FePd2Au (P4/mmm) (spins 120° spiral) was studied in PBEsol, where its net magnetic moment equals 0.00 μB/atom. Within r2SCAN, Co4 Cu1 Ni1 (P-6, No. 174) is found to have a net magnetic moment of 1.35 μB/atom. Co6 Nb1 Ti5 (Cmmm, No. 65) was studied in r2SCAN, where its net magnetic moment equals 0.55 μB/atom. Within LDA, F6 Ni1 Ta1 (Fm-3m, No. 225) is found to have a net magnetic moment of 0.12 μB/atom. Al6 Co1 Rh1 (R3m, No. 160) was studied in r2SCAN, where its net magnetic moment equals 0.19 μB/atom. In1 Mn2 O6 Ta1 (R3, No. 146) was studied in PBEsol, where its net magnetic moment equals 0.00 μB/atom. Co4 Pt1 Ti5 (P4/mmm, No. 123) was studied in r²SCAN+rVV10, where its net magnetic moment equals 0.33 μB/atom. C4 Cr1 Hf1 Nb2 (C2/m, No. 12) (at the lattice parameters of TiCrNb2C4) was studied in PBEsol, where its net magnetic moment equals 0.19 μB/atom. Al4 Co5 Ti1 (P4/mmm, No. 123) (+3% [110] uniaxial strain, lateral dimensions fixed) was studied in r2SCAN, where its net magnetic moment equals 0.18 μB/atom. Ag1 Ho1 O2 (R-3m, No. 166) (at the lattice parameters of NaHoO2) was studied in HSE06, where its net magnetic moment equals 1.00 μB/atom. Within LDA, BiFeO3 (R3m) is found to have a net magnetic moment of 0.77 μB/atom. As measured, BiFeO3 (perovskite) has a saturation moment per atom of 0.01 μB (in a saturating field, 5 K, weak ferromagnetism of canted antiferromagnet, epitaxial film, SQUID magnetometry). Within r2SCAN, Co8 Pt1 (I4/mmm, No. 139) (at the lattice parameters of Co8Ni) is found to have a net magnetic moment of 1.67 μB/atom.